Calculated properties

r²SCAN+rVV10 gives a (001)-oriented orthorhombic LaScSi3 surface (Cmcm) a WF of 3.7 eV.